Computed values

With DFT-PBEsol, we obtain for CdZnIn4O8 (space group F-43m) (remark: without LO-TO splitting) a highest optical phonon frequency at Γ of 615 1/cm.

Calculations on Au2CuSn (space group P-6m2) with PET-OMat-S (machine-learned potential) (remark: doubtful: it relaxed to a cell whose proportions differ from the given one's by over 8%; without LO-TO splitting) yield a highest optical phonon frequency at Γ of 143 1/cm.

With Stillinger-Weber (force field), we obtain for Hg2SeTe (space group R3m) (at 3 GPa) (remark: without LO-TO splitting) a highest optical phonon frequency at Γ of 219 1/cm.

With MACE-MPA-0+D3(BJ) (machine-learned potential), we obtain for Sr2HfZrO6 (space group Amm2, orthorhombic) (remark: without LO-TO splitting) a highest optical phonon frequency at Γ of 804 1/cm.

Calculations on In3P2As (space group Imm2, orthorhombic) with DFT-r2SCAN (remark: without LO-TO splitting) yield a highest optical phonon frequency at Γ of 326 1/cm.

With PBE+D3, we obtain for Bi4P (space group I4/mmm, tetragonal) (remark: without LO-TO splitting) a highest optical phonon frequency at Γ of 94 1/cm.

Calculations on BeReN2 (space group P63/mmc, hexagonal) with MACE-MPA-0 (machine-learned potential) (remark: without LO-TO splitting) yield a highest optical phonon frequency at Γ of 608 1/cm.

With SevenNet-l3i5 (machine-learned potential), we obtain for Li2NbBiO6 (space group R3, rhombohedral) (remark: without LO-TO splitting) a highest optical phonon frequency at Γ of 687 1/cm.